First-principles data

- P diffusion along the symmetric tilt grain boundary of hcp Ru with boundary plane (101̄3) and tilt axis [12̄10]: r2SCAN (remark: this method missed its lab check) Em of the P–vacancy complex on Ru sites, ∥ [12̄10] 1.89 eV, Em of the P–vacancy complex on Ru sites, ∥ [303̄2̄] 2.82 eV, migration energy of the P interstitial or interstitialcy along [12̄10] 2.55 eV, migration energy of the P interstitial or interstitialcy along [303̄2̄] 3.76 eV